Computed values

amorphous InGaZnO4, O atom (bonded to 1 Ga and 3 Zn; to 1 In, 1 Ga and 3 Zn without the defect; 2.77 Å from the defect) at an O vacancy (charge +2; the missing O was bonded to 2 In, 1 Ga and 1 Zn; nearest metals Ga at 2.2 Å, Zn at 2.4 Å, In at 2.4 Å, In at 3.0 Å and Zn at 3.4 Å); r²SCAN (remark: such values missed their lab check; a learned potential made the glass); oxygen-17 quadrupolar coupling C_Q: 2.44 MHz; EFG tensor asymmetry: 0.74